Ba2MgF6 in I4/mmm, +1.5% biaxial strain in the (001) plane / PBEsol / volume per atom 14.8 A^3/atom
Sr2CdBi2 in Cmc21 / r2SCAN / volume per atom 35.8 A^3/atom
InTa3 in Pm-3n, pressurized to 6 GPa / HSEsol+SOC (remark: doubtful) / lowest optical-branch frequency at the BZ center (negative for an imaginary mode) 18.33 cm-1
Ni2Co2AgNb in Imm2 / r2SCAN (remark: doubtful) / isotropic shear modulus μ (Hill approximation) 82.88 GPa / Hill-averaged Young's modulus 217.3 GPa / largest normal-mode wavenumber at the simulation cell's Brillouin-zone center 382.1 cm-1 / mixing energy relative to NbAgCo4 and NbAgNi4 in the F-43m structure 32.13 meV per atom / ν (Hill average) 0.311 / longitudinal sound velocity vl (polycrystalline) 5.619 km/s
zinc-blende GaN, (110) biaxial strain, ε = +1.2% / PBEsol+D3(BJ) / lowest optical-branch frequency at the BZ center (negative for an imaginary mode) 529.8 cm-1 / average high-frequency dielectric constant 6.019 / isotropically averaged refractive index n(λ → ∞) 2.453; vs experiment: unstrained GaN (zinc blende, F-43m): electronic permittivity 5.35 (single crystal, 300 K); unstrained GaN (zincblende, F-43m): refractive index 2.5 (at 413 nm)
wurtzite Si0.5Ge0.5, (0001) biaxial strain, ε = +1.2% / MS1 / calculated minimum direct energy gap 0.861 eV
TiHfSi in P4/nmm / SCAN / density of states within about 0.2 eV of the Fermi energy 0.781 states/eV per atom
WZrS2Te2 in P3m1 / optB88-vdW / density of states within about 0.2 eV of the Fermi energy 0.428 states/eV per atom
MoZnO4 in I41/a / LAK / mh* (harmonic average over directions) 3.084 m0
Li2Pb2S3 in C2/m / LDA (remark: doubtful: it relaxed to a cell whose proportions differ from the given one's by over 8%) / volume per atom 21.1 A^3/atom
InMg2SbO6 in R3 / r2SCAN / enthalpy of formation -2.25 eV/atom
InLaO in P4/nmm / MACE-MPA-0 (machine-learned potential) / volume per atom 23.8 A^3/atom
AcK2SbSe4 in P2/m / r2SCAN / enthalpy of formation -1.42 eV/atom
B3N2Sb in P-4m2 / PBEsol / volume per atom 9.4 A^3/atom
wurtzite BeS in P63mc / HSE06+BSE / binding energy Eb of the lowest-energy direct exciton 0.506 eV / BSE refractive index at 589 nm 2.429
Ir5Ta3 in Amm2, pressurized to 12 GPa / HSE06 / volume per atom 14.7 A^3/atom